DFT results

r2SCAN+U predicts that PbFe2O4 in I-4 has a computed least direct gap of 3.00 eV.